First-principles data

Be₄SSe₃Te₆Zn₆ [Pm] by DFT (PBE) => hole eff. mass (directional harmonic avg.) 0.279 m_e
Pb₆S₅Se [C2/m] by RPBE (remark: doubtful) => hole eff. mass (directional harmonic avg.) 0.119 m_e
InGaS2 [R3m] by vdW-DF => hole eff. mass (directional harmonic avg.) 0.344 m_e, G_VRH 12.77 GPa, Hill-averaged Young's modulus 32.23 GPa, C11 71.38 GPa, C12 19.35 GPa
3R-WS2 [R3m], sheet, 1 layer by DFT-LDA => hole eff. mass (directional harmonic avg.) 0.421 m_e